Computed values

## α-quartz SiO2(10-10) with 7.6 vicinal silanols per nm², O atom (bonded to O and Si of the surface) of adsorbed atomic O, coverage 0.76 per nm²
r²SCAN on r²SCAN+rVV10 geometries results
remark: at best metastable, as a reacted form is lower; a bond of the surface opens
Bader charge on O in the ground state: -0.83 e